Computed values

[DFT (r2SCAN)] trigonal InGa5PSb5 [P3m1]: calculated HOMO-LUMO energy gap ΔEHL = 0.000 eV
[DFT (r2SCAN)] monoclinic W3Mo [C2/m], Pb_Mo, 1 in 8 (remark: doubtful): substitution energy = 2.8 eV
[DFT-LDA] hexagonal VGe2 (vanadium digermanide) [P6_222], (11-20) face, 8.7 Å film: calculated VBM–CBM gap = 0.0 eV
[DFT (r2SCAN)] MgCd5S2Te4 [P3m1], Sb substituting for Te (site 3 of 4), 1 in 12: lattice constant a = 4.449 Å, lattice parameter c = 21.99 Å, average of the 4 shortest interatomic distances from the doping site = 2.761 Å, volume change per atom = -0.178 %